RPBE//rev-vdW-DF2 run on conversion of adsorbed CH2CHCH and adsorbed oxygen into adsorbed CHCHCH and adsorbed OH on Rh(100) (remark: not checked against measurements) finished: ΔEr (each adsorbed species calculated separately) = -0.36 eV